First-principles data

interstitial hydrogen close to the interface of a HfO₂/SiO₂ bilayer on (001)-oriented Si₀.₇₅Ge₀.₂₅ biaxially strained to the Si lattice constant, in the Si₀.₇₅Ge₀.₂₅ layer, 6.6 Å from its lower (001) boundary with SiO₂ (interface 4), +1 state bonded to 2 Si, -1 state to 1 Si; HISS (remark: one site in one model; the same calculation in HSE06 missed its lab check); effective correlation energy U_eff at charge state 0: -0.34 eV
an O vacancy near the interface of amorphous SiO2 on amorphous InGaZnO4 (model 2), 0.5 Å into the amorphous SiO2 from interface 2, at a site bonded to 1 Si + 2 Zn; TASK (remark: one site in one model; includes a wider rearrangement of the stack; not converged with the cell's size; the same calculation in HSE06 missed its lab check); effective correlation energy U_eff at charge state +1: -1.93 eV
interstitial H near the SiO₂/GaN interfaces on both polar faces, depth 4.8 Å in GaN from interface 2 (N-polar (000-1) GaN/SiO₂), q = +1: bonded to 1 N, q = -1: bonded to 3 Ga; DFT (r2SCAN) (remark: one site in one model; the same calculation in HSE06 missed its lab check); effective correlation energy U_eff at charge state 0: -1.78 eV
Ga vacancy near the interface of Al2O3 on GaN(0001), 4.2 Å into GaN from interface 2, N-polarity (000-1) face of GaN touching Al₂O₃, 4 bonds to N; HISS (remark: one site in one model; the same calculation in HSE06 missed its lab check); effective correlation energy U_eff at charge state -1: 0.43 eV; effective correlation energy U_eff at charge state -2: 0.38 eV
O_i point defect near the interface of a-Al₂O₃ on a-InGaZnO₄, 3.9 Å into the amorphous InGaZnO4 from interface 1, bonded to 1 Ga + 2 O at charge +2, bonded to 1 Ga + 2 In at charge -2; HISS (remark: one site in one model; its depth differs with its charge; the same calculation in HSE06 missed its lab check); effective correlation energy U_eff at charge state +1: 0.63 eV; effective correlation energy U_eff at charge state 0: 0.40 eV
V_O defect in the interface region of a-ZrO₂ on a-Al₂O₃, d = 2.0 Å from interface 2 into a-Al₂O₃, first shell 3 Al / 1 Zr; hybrid DFT (HSE06) (remark: one site in one model; includes a wider rearrangement of the stack; not converged with the cell's size; a lower structure may be missing; this method missed its lab check); effective correlation energy U_eff at charge state +1: -1.18 eV
V_O defect in the interface region of a-Al₂O₃ on a-InGa₃Zn₂O₈, site in the amorphous InGa₃Zn₂O₈ film, 4.9 Å off interface 1, bonds to 1 gallium, 1 indium and 1 zinc; DFT (r2SCAN) (remark: one site in one model; a lower structure may be missing; the same calculation in HSE06 missed its lab check); effective correlation energy U_eff at charge state +1: 0.06 eV
substitutional nitrogen impurity (N_O) in amorphous In-Ga-Zn-O of composition In:Ga:Zn = 4:1:1, O site with d(O–Ga) = 1.82 Å and d(O–In) = 2.11, 2.17 Å in the defect-free cell; HISS (remark: a learned potential made the glass; not checked against measurements, and a related check on crystals missed; a single hole may be bound too weakly; one site in one model); effective correlation energy U_eff: 0.84 eV
substitutional nitrogen impurity (N_O) in an amorphous oxide of In and Ga in the atomic ratio 1:2, mean value over the sites; HSE06 (relaxed in HSE06) (remark: a learned potential made the glass; not checked against measurements, and a related check on crystals missed); effective correlation energy U_eff: -0.23 eV
O-O dimer formed by self-trapped holes (peroxide, defect charge +2) in an amorphous oxide with cation ratio In:Ga:Zn = 4:2:3, on atoms no more than a few Å from an O site at the VB top that originally had one Zn–O bond of 1.91 Å and In–O bonds of 2.11 and 2.12 Å; HSE06 (relaxed in HSE06) (remark: a learned potential made the glass; not checked against measurements, and a related check on crystals missed; one site in one model); effective correlation energy U_eff: -0.14 eV
self-trapped holes (a peroxide at charge +2) in amorphous In-Ga oxide (In:Ga = 2:1), mean over sites at the top of the valence band; HSE06 (relaxed in HSE06) (remark: a learned potential made the glass; not checked against measurements, and a related check on crystals missed); effective correlation energy U_eff: -0.76 eV
N on O's site in amorphous In2O3, at an O site originally bonded to In at 2.12 Å, In at 2.13 Å, In at 2.26 Å, In at 2.36 Å; HISS (remark: a learned potential made the glass; not checked against measurements, and a related check on crystals missed; a single hole may be bound too weakly; one site in one model); effective correlation energy U_eff: 0.02 eV
interstitial O in amorphous Ga2O3, at a site where it rests at charge 0 as a peroxide ion, with O bonded to Ga at 1.92 Å, Ga at 2.08 Å, and O bonded to Ga at 1.89 Å, Ga at 2.10 Å; hybrid DFT (HSE06) (remark: a learned potential made the glass; not checked against measurements, and a related check on crystals missed; a single hole may be bound too weakly; one site in one model; includes a lasting rearrangement of the glass); effective correlation energy U_eff: -0.52 eV
N on O's site in amorphous Ga-Zn oxide (Ga:Zn = 1:5), at an O site originally bonded to Ga at 1.87 Å, Zn at 2.02 Å, Zn at 2.03 Å, Zn at 2.12 Å; HSE06 (relaxed in HSE06) (remark: a learned potential made the glass; not checked against measurements, and a related check on crystals missed; one site in one model); effective correlation energy U_eff: 0.28 eV
N on O's site in amorphous In-Ga-Zn oxide (In:Ga:Zn = 5:1:6), at an O site originally bonded to Ga at 1.82 Å, Zn at 1.85 Å, In at 2.06 Å; DFT (r2SCAN) (remark: a learned potential made the glass; not checked against measurements, and a related check on crystals missed; a single hole may be bound too weakly; one site in one model); effective correlation energy U_eff: 0.15 eV
self-trapped holes (a peroxide at charge +2) in amorphous InGaZnO4, on atoms within a few Å of an O site at the top of the valence band, originally bonded to Zn at 1.97 Å, Ga at 1.99 Å, In at 2.13 Å, Zn at 2.16 Å; hybrid DFT (HSE06) (remark: a learned potential made the glass; not checked against measurements, and a related check on crystals missed; a single hole may be bound too weakly; one site in one model); effective correlation energy U_eff: -1.18 eV
silicon dangling bond back-bonded to three carbon atoms near the interface of SiO₂ on the polar basal faces of 4H-SiC (model #3), at a depth of 0.7 Å in 4H-SiC, measured from interface 1 between its Si face (0001) and SiO₂; TASK (remark: one site in one model; the same calculation in HSE06 failed its lab check); effective correlation energy U_eff at charge state 0: 1.44 eV
substitutional nitrogen impurity (N_O) in amorphous In-Ga-Zn-O of composition In:Ga:Zn = 1:2:1, at an O site originally bonded to Ga at 1.84 Å, Zn at 1.88 Å, Ga at 1.88 Å; HSE06 (relaxed in HSE06) (remark: a learned potential made the glass; not checked against measurements, and a related check on crystals missed; one site in one model; may include the glass's own relaxation); effective correlation energy U_eff: -0.64 eV
substitutional nitrogen impurity (N_O) in amorphous In-Ga-Zn-O of composition In:Ga:Zn = 3:1:1, O site originally coordinated by two Zn at 2.00 and 2.06 Å and two In at 2.12 and 2.21 Å; HISS (remark: a learned potential made the glass; not checked against measurements, and a related check on crystals missed; a single hole may be bound too weakly; one site in one model); effective correlation energy U_eff: -0.10 eV
V_O near the Al₂O₃/Al₀.₂₅Ga₀.₇₅N(0001) interface, 4.7 Å into amorphous Al₂O₃ from interface 2 (N face, (000-1), of Al₀.₂₅Ga₀.₇₅N), site bonded to 3 Al; TASK (remark: one site in one model; a lower structure may be missing; the same calculation in HSE06 missed its lab check); effective correlation energy U_eff at charge state +1: 0.32 eV
O vacancy near the interfaces of HfO₂ over SiO₂ on Si(001), 0.1 Å into the amorphous HfO2 from interface 2, the first interface of SiO2 with HfO2, at a site bonded to 2 Hf + 1 Si; DFT (r2SCAN) (remark: one site in one model; a nearby site is lower; a lower state of another sort isn't counted; the defect moves or rebonds away from this site; includes a wider rearrangement of the stack; not converged with the cell's size; a lower structure may be missing; the same calculation in HSE06 missed its lab check); effective correlation energy U_eff at charge state +1: -2.33 eV
interstitial molecular O₂ in amorphous indium zinc oxide (In:Zn = 1:1), mean over near-void sites; HSE06 (relaxed in HSE06) (remark: a learned potential made the glass; not checked against measurements, and a related check on crystals missed; the sites that gave a value needn't be typical); effective correlation energy U_eff: 0.31 eV
substitutional nitrogen impurity (N_O) in amorphous In-Ga-Zn-O of composition In:Ga:Zn = 2:1:1, O site with d(O–Ga) = 1.87 Å and d(O–In) = 2.05, 2.14 Å in the defect-free cell; HSE06 (relaxed in HSE06) (remark: a learned potential made the glass; not checked against measurements, and a related check on crystals missed; one site in one model); effective correlation energy U_eff: 0.94 eV
substitutional nitrogen impurity (N_O) in an amorphous oxide of Ga and Zn in the atomic ratio 2:1, in place of an O atom that had three Ga nearest neighbors at 1.85, 1.90 and 1.90 Å; hybrid DFT (HSE06) (remark: a learned potential made the glass; not checked against measurements, and a related check on crystals missed; a single hole may be bound too weakly; one site in one model); effective correlation energy U_eff: -0.49 eV